Simulation summary

Calculations on VN [Fm-3m] (on the lattice of NbN) with DFT-PBEsol yield a magnetic moment per atom of 0.4 μB per atom.

Calculations on hexagonal close-packed Ru with DFT-PBE (remark: without LO-TO splitting) yield a highest optical phonon frequency at Γ of 253 1/cm.

With optB86b-vdW, we obtain for trigonal C3Pt2Si3Sn2 [P3m1, No. 156] (ε_biax = +2.4% in the (11-20) plane) a density of states within about 0.2 eV of the Fermi energy of 0.305 states/eV per atom.

With DFT-PBE, we obtain for hexagonal B2Co5Si2 [P63/mmc, No. 194] a maximum local spin moment of 0.000 μB.